DFT results

MgPd₈Sb₂ (Immm, no. 71) was studied in DFT (r2SCAN), where its magnetic moment equals 0.00 μ_B/atom.